Crystal  Case  Theory  Remark  Result
polar orthorhombic (Pca21) Hf0.5Zr0.5O2 with Sr on 6.25% of the cation sites and W on 6.25% of the cation sites  stress-free, one quasi-random Hf14Zr14Sr2W2O64 cell  DFT-LDA  not checked against measurements  calculated bandgap (counting any defect levels) 2.54 eV
ZnO with 25% cation-site Ca doping in the layered-hexagonal (h-BN-type) phase, layers held planar  clamped to the wurtzite phase's (0001) plane at 0% biaxial strain, one quasi-random Zn36Ca12O48 cell  HSE06 on r2SCAN+rVV10 geometries  this method missed its lab check  calculated bandgap (counting any defect levels) 3.46 eV
Al0.75Sc0.25N (wurtzite), Ca content 4.17% and Si content 4.17% of cation sites  stress-free, one quasi-random Al32Sc12Si2Ca2N48 cell, uniform polarization reversal through the layered hexagonal structure  HSE06 on r2SCAN+rVV10 geometries  -  calculated bandgap (at the transition state) 3.14 eV
Pca2₁ HfO2 with 12.5% Al on cation sites, compensated by vacancies on 3.12% of O sites  (111) film at 0% biaxial strain, one quasi-random Hf28Al4O62 cell  DFT (PBEsol)  not checked against measurements; a more distorted form of the stress-free polar phase is lower  calculated bandgap (counting any defect levels) 3.87 eV
layered hexagonal (held flat) AlN with B on 4.17% of the cation sites and Y on 4.17% of the cation sites  stress-free, one quasi-random Al44B2Y2N48 cell  DFT (PBEsol)  the same calculation in HSE06 missed its lab check  calculated bandgap (counting any defect levels) 2.71 eV
Pca2₁ Hf0.25Zr0.75O2 with 6.25% Y on cation sites, compensated by vacancies on 1.56% of O sites  stress-free, one quasi-random Zr23Hf7Y2O63 cell  HSE06 on r2SCAN+rVV10 geometries  not checked against measurements  calculated bandgap (counting any defect levels) 4.91 eV
Ce-doped layered hexagonal ZnO with charge-compensating cation vacancies (Ce on 2.08%, vacancies on 2.08% of cation sites), layers held flat  stress-free, one quasi-random Zn46CeO48 cell  HSE06 on r2SCAN+rVV10 geometries  this method missed its lab check  calculated bandgap (counting any defect levels) 2.69 eV
polar orthorhombic (Pca21) Hf0.5Zr0.5O2 with Sr on 3.12% of the cation sites and compensating vacancies on 1.56% of the O sites  (001) film at 0% biaxial strain, one quasi-random Zr16Hf15SrO63 cell  HSE06 on r2SCAN+rVV10 geometries  not checked against measurements  calculated bandgap (counting any defect levels) 5.16 eV
zinc blende AlN with Li on 4.17% of the cation sites and Si on 8.33% of the cation sites  stress-free, one quasi-random Al42Si4Li2N48 cell  HSE06 on r2SCAN+rVV10 geometries  this method missed its lab check  calculated bandgap (counting any defect levels) 3.08 eV
polar orthorhombic (Pca21) HfO2 with Sr on 6.25% of the cation sites and Mo on 6.25% of the cation sites  stress-free, one quasi-random Hf28Sr2Mo2O64 cell, lowest unconstrained path found for polarization reversal in 32 formula units  HSE06 on r2SCAN+rVV10 geometries  the saddle is unconfirmed  calculated bandgap (at the transition state) 3.41 eV
polar orthorhombic (Pca21) HfO2 with Sr on 6.25% of the cation sites and compensating vacancies on 3.12% of the O sites  (001) film at 0% biaxial strain, one quasi-random Hf30Sr2O62 cell, uniform polarization reversal with oxygen crossing the cation planes, through Pbcm  HSE06 on r2SCAN+rVV10 geometries  -  calculated bandgap (at the transition state) 5.00 eV
P42/nmc tetragonal Hf0.5Zr0.5O2 containing 6.25% gallium and 6.25% phosphorus on the metal sites  stress-free, one quasi-random Hf14Zr14Ga2P2O64 cell  DFT (PBEsol)  not checked against measurements; the tetragonal cell is distorted, and is tetragonal only on average  calculated bandgap (counting any defect levels) 4.09 eV
tin-doped ZrO2 in the polar Pca2_1 phase, Sn on 6.25% of cation sites  clamped to the polar phase's (111) plane at -2% biaxial strain, in its own lowest orientation, one quasi-random Zr30Sn2O64 cell  HSE06 on r2SCAN+rVV10 geometries  not checked against measurements  calculated bandgap (counting any defect levels) 5.38 eV
polar Pca2₁ ZrO2 with cation-site fractions of 6.25% Ca and 6.25% Mo  stress-free, one quasi-random Zr28Ca2Mo2O64 cell  HSE06 on r2SCAN+rVV10 geometries  not checked against measurements  calculated bandgap (counting any defect levels) 3.25 eV
antipolar orthorhombic (Pbca) ZrO2 with Al on 12.5% of the cation sites and compensating vacancies on 3.12% of the O sites  clamped to the polar phase's (001) plane at +2% biaxial strain, in its own lowest orientation, one quasi-random Zr28Al4O62 cell  DFT-LDA  not checked against measurements  calculated bandgap (counting any defect levels) 3.34 eV
CaTiO3 (perovskite, 8 f.u.) with 1 Zn-for-Ti and 2 Nb-for-Ti substitutions  lowest arrangement found, stress-free, space group P1  HSE06 on r2SCAN+rVV10 geometries  not checked against measurements  calculated bandgap 3.26 eV